| Formula | Symmetry | Case | Functional | Remark | Result |
|---|---|---|---|---|---|
| reaction SiH2I2* → SiHI2* + H* on Si-terminated MnP-type RhSi(011) (axes b < a < c) precovered with 4.4 CH2CHCH2 per nm² | - | cell cross-section 1.58 nm^2 | r2SCAN+rVV10//rev-vdW-DF2 | the same calculation in rev-vdW-DF2 missed its lab check on clean surfaces' barriers; the barrier may be too low, as DFT didn't follow the whole path | reaction barrier measured from the adsorbed reactant 1.21 eV; transition-state energy relative to the gas-phase reactant 0.70 eV |
| gas-phase dissociative electron attachment e⁻ + B(NH2)(NHtBu)2 → B(NHtBu)2 + NH2⁻ | - | - | ωB97M-V//ωB97X-D3(BJ) | not checked against measurements | thermochemical threshold at 0 K 4.60 eV |
| cubic BN (F-43m) with Si on 1.56% of the N sites (1.3×10²¹ cm⁻³) | - | periodic array of neutral dopants, at the undoped r2SCAN lattice, site symmetry 3m, no spin-orbit coupling | r2SCAN | not checked against measurements; another form is close in energy, and other methods may prefer it | theoretical lowest majority-spin in-gap impurity band centre, E − E_VBM 1.21 eV; theoretical lower band edge of the lowest impurity band in the majority-spin channel inside the gap, above the valence-band top 0.96 eV; theoretical upper edge of the lowest majority-spin in-gap impurity band above the VBM 1.50 eV; degree of filling of the lowest majority-spin impurity band in the forbidden gap 100 %; localisation on the Si atom of the lowest majority-spin in-gap impurity band 24 %; Si-neighbor share of the lowest majority-spin in-gap impurity band 31 % |
| zinc-blende AsGa | F-43m | Rh(Ga) defect, total spin moment of 1 μB in the +1 charge state and 2 μB in the 0 charge state | HISS + one-dimensional multiphonon theory with HSE06 coupling | the spin is unsure; from an extrapolated curve; such values missed their lab check badly, and real capture can be far faster | direct multiphonon hole capture cross-section at 300 K, charge state 0 3.7e-15 cm² |
| amorphous In-Zn-O with In:Zn = 1:2 | - | O atom (bonded to 3 In; 2.99 Å from the defect) at interstitial H (charge -1; as a hydroxyl; nearest metals In at 2.4 Å, Zn at 2.5 Å, Zn at 2.5 Å, In at 2.6 Å and Zn at 3.4 Å) | LAK on r2SCAN geometries | such values missed their lab check; a learned potential made the glass; it may ionize in a larger cell; metals trap two of the electrons, and in HSE06 such forms are almost never as stable as charge +1 | ¹⁷O QCC (C_Q) 4.83 MHz |
| rhombohedral YOF | R-3m | Ba on Y's site | r2SCAN with HSE06 band edges + a polaron self-interaction correction | a charge may not be stable; the host's gap may be too narrow; the carriers probably lie mostly on the host's atoms; this method missed its lab check | charge-state transition level (0/-1) referenced to the VBM 1.51 eV; charge-state transition level (0/-1) under the CBM 5.12 eV |
| monoclinic GaInO4Zn | P2/m | (Sn(Ga)–F(i)) defect complex, ordered-cation model, N↑ − N↓ equivalent to 1 μB at q = +1 and 0 μB at q = 0 | r2SCAN | one charge would lose its carrier to a band; such energies were too low in their lab check | Eem^vert (e⁻ capture, initial q = +1) 0.46 eV; E_abs for hole photoemission to the valence band from q = +1 (vertical) 1.34 eV |
| gaseous MoCp(CO) | - | name: carbonyl(cyclopentadienyl)molybdenum | G0W0@ωB97X-D3(BJ)//ωB97X-D3(BJ) | not checked against measurements; a ground state's spin is unsure | binding energy of occupied level 1, counted from the highest, with levels of like energy grouped 6.5 eV; binding energy of occupied level 2, counted from the highest, with levels of like energy grouped 6.7 eV; binding energy of occupied level 3, counted from the highest, with levels of like energy grouped 7.0 eV; binding energy of occupied level 4, counted from the highest, with levels of like energy grouped 7.2 eV; binding energy of occupied level 5, counted from the highest, with levels of like energy grouped 9.5 eV; binding energy of occupied level 6, counted from the highest, with levels of like energy grouped 9.7 eV |
| cubic O3Y2 | Ia-3 | (Ca(Y)–N(O)) defect complex, charge -1, spin 1/2, on the Y site with 6 O at a mean 2.28 Å, about C1 symmetry, nucleus: O with 3 Y at 2.21 to 2.29 Å and 1 Ca at 2.38 Å, 3.1 Å from the atom with the most spin | r2SCAN on HSE06 geometries | - | e²qQ/h for ¹⁷O -1.06 MHz; N↑ − N↓ in the atom's Voronoi cell 0.013 electrons |
| cubic MgSe4Zn3 | P-43m | Fe(Zn) defect, ordered alloy | r2SCAN | - | nearest-neighbor Fe-Se distance (charge state +1) 2.42 Å; iron displacement from the lattice site in the +1 charge state 0.01 Å; nearest-neighbor Fe-Se distance (charge state 0) 2.47 Å; iron displacement from the lattice site in the 0 charge state 0.01 Å |
| gaseous Sn(SH)2 | - | name: bis(sulfanyl)tin | binary-encounter-Bethe (BEB) theory on Hartree-Fock orbitals with an ωB97M-V threshold | this method missed its lab check | peak total electron-impact ionisation cross-section 12.4 Å² |
| luzonite AlAs4Ga3 | P-43m | Ni(Ga) defect, ordered alloy | r2SCAN with HSE06 band edges | this method missed its lab check | maximum stable charge state, q_max 0.00 e |
| hexagonal NTa | P-62m | V_N–C complex | r2SCAN | not checked against measurements; the lowest interstitial has a host atom off its site, which may take a high barrier to reach; in the undisturbed crystal it would dissolve less, bind to vacancies much more strongly and perhaps move faster | common logarithm of the vacancy content per matrix atom that puts half of the C in C–vacancy complexes at 100 °C -59.5; common logarithm of the vacancy content per matrix atom that puts half of the C in C–vacancy complexes at 400 °C -32.7; common logarithm of the vacancy content per matrix atom that puts half of the C in C–vacancy complexes at 800 °C -20.3 |
| Q³ α-cristobalite SiO2(101) surface (4.9 SiOH nm⁻²) | - | band of the Hf-O stretch of OH bonded to Hf (mixed with the bend of OH bonded to Hf; the lower in wavenumber of 2 such; one mode per cell) at the reacting site before the step O-Hf(C5H5)(OH)2* + H2O → O-Hf(OH)3* + CpH (earlier: HfCp(NMe2)3 binds at O-H and loses NMe2 as HNMe2, then H2O replaces the grafted group's NMe2 with OH, releasing HNMe2 (twice)), supercell cross-section 1.6 nm² | r2SCAN+rVV10 | - | mean bond distance of the stretching bonds 1.978 Å; longitudinal Cartesian force constant between the bonded atoms 18.0 eV/Å² |
| amorphous In-Zn-O with In:Zn = 5:1 | - | Zn atom (bonded to 4 O; 2.57 Å from the defect) at interstitial H (charge -1; as a hydroxyl; nearest metals Zn at 2.5 Å, Zn at 2.6 Å, In at 2.7 Å, In at 2.7 Å and In at 2.8 Å) | r2SCAN | not checked against measurements; a learned potential made the glass; it may ionize in a larger cell; metals trap two of the electrons, and in HSE06 such forms are almost never as stable as charge +1; without the cell's charged background, about 0.2 eV higher per unit of positive charge; with the core hole its sign may differ | Zn 1s BE shift (initial state only) vs. mean Zn BE of the defect-free film -0.13 eV; initial-state contribution to the Zn 1s binding energy shift, referenced to the same atom with no defect present -0.14 eV |
| Nb(CH3)3Cl2 + Zn(C2H5)2 → Nb(C2H5)(CH3)2Cl2 + Zn(C2H5)(CH3) TS (ligand exchange, gas phase) | - | singlet reaction channel | ωB97X-D3(BJ) | - | breaking Nb–C bond length 2.27 Å; MBO(Nb–C) for the breaking bond 0.87; breaking Zn–C bond length 2.26 Å; MBO(Zn–C) for the breaking bond 0.28; forming Nb–C bond length 2.33 Å; Mayer's bond order for the nascent niobium-carbon bond 0.79 |
| amorphous multicomponent oxide with In, Ga and Zn cations in a mole ratio of 3:1:2 | - | O atom (neighbours Zn at 1.93 Å (which has 4 O), Zn at 2.11 Å (4 O), In at 2.18 Å (5 O), In at 2.33 Å (5 O); 2.49 Å from the defect) at an O vacancy (charge +2; the missing O was bonded to 1 In and 3 Zn; nearest metals Zn at 2.2 Å, In at 2.3 Å, Zn at 2.5 Å, Zn at 2.5 Å and Zn at 3.4 Å), broadened by 1 eV, energy scale aligned to the experimental peak of ZnO | LAK with a full core hole on r2SCAN geometries | such values missed their lab check; a learned potential made the glass | oxygen K-edge XAS onset (0.25 Mb cross-section threshold) 531.12 eV; centre of gravity of the oxygen K-edge X-ray absorption spectrum over 528–548 eV 538.25 eV; photon energy of the 1st of 5 absorption maxima at the oxygen K edge 532.3 eV; position of the 2nd of 5 oxygen K-edge absorption peaks 533.7 eV; O K-edge XANES peak position (peak 3 of 5) 535.4 eV; X-ray absorption peak energy Ep (O K edge, 4th of 5 peaks) 539.4 eV |
| CO adsorbed on GaN(0001) with 3/4 of the surface Ga atoms capped by H | - | molecularly adsorbed at 0.95 per nm² | r2SCAN+rVV10 | not checked against measurements; the slab has an unscreened polarization field | binding energy to the surface (negative if bound) -0.83 eV |
| Si(100)-(2×1), with one OH and one H on each dimer, and every OH on the same side of the row | - | S atom (in F2S, which has no bond to the surface; bonded to 2 F; accepting an H bond from O) of reacted SF4 (split into F2S (with no bond to the surface) and 2 × F (on Si)), coverage 0.85 per nm² | PBEsol ΔSCF on r2SCAN+rVV10 geometries | its lab check passed, but had no case like this; the surface is metastable, as it has a lower form; other products may be lower; less sure, as electrons probably drifted into a level that the hole pulls down; a charge-transfer final state, so the main line may lie higher | S 2p3/2 BE (vs. E_vac of the adsorbate-free surface, one-point calibration to experiment) 170.21 eV |
| bare molybdenum (110) substrate | - | band of the bend of CH bonded to two C and Ru (mixed with the C-C stretch of CH bonded to two C and Ru; the 3rd highest in wavenumber of 6 such; 2 modes per cell) at the reacting site after the step RuCp2 → Ru(C5H5)* + C5H5*, supercell cross-section 1.1 nm² | rev-vdW-DF2 | such values missed their lab check in r2SCAN+rVV10; the product may have lower forms | intensity-weighted centroid of the harmonic frequencies 1043 cm-1 |
| β-phase Si3N4 (0001) surface functionalized with NH2 at 6.0 groups/nm² and NH at 6.0 groups/nm² | - | etch step (*N)2(*NH)Sn(NH2) + HCl(g) → (*N)2(*NH)SnCl + NH3(g) (HCl replacing NH2; Sn in place of the reacting Si atom), supercell cross-section 1.50 nm² | HSE06-D3(BJ)//r2SCAN+rVV10 with a CCSD(T) cluster correction | r2SCAN+rVV10 missed its lab check on barriers; a higher saddle may lie on the way; the saddle covers only a later part of the step | activation energy relative to the start of the reaction path 0.31 eV; transition-state energy minus the sum of the isolated reactant energies -0.67 eV |
| cubic diamond (C) | - | Pt(C) defect, total spin moment of 3 μB in the -1 charge state and 2 μB in the -2 charge state | r2SCAN | one charge would lose its carrier to a band | offset ΔQ of the potential energy curve minima for charge states -1 and -2 1.39 amu^½ Å; maximum ionic displacement between the -1 and -2 charge states 0.09 Å |
| Ir (fcc) sigma-7 (321)[-111] symmetric tilt grain boundary with Ag solute | - | solute swapped for an Ir atom 0.5 Å from the plane of the boundary, one per 0.83 nm² of boundary area | r2SCAN | this method missed its lab check | segregation energy relative to a substitutional site in bulk Ir (negative = favorable segregation) -0.04 eV |
| V_Ga near the interface of an Al2O3 layer on the As-terminated In0.5Ga0.5As(001) surface | - | 8.3 Å into the In0.5Ga0.5As from interface 1, the upper As-terminated (001) face of In0.5Ga0.5As against Al2O3, at a site bonded to 4 As, Fermi level at the VBM of In0.5Ga0.5As, against α-Ga | HISS | one site in one model; the defect moves or rebonds away from this site; a hybrid's energy for a metal is a doubtful reference; not checked against measurements | formation energy of the defect with charge q = 0 3.95 eV |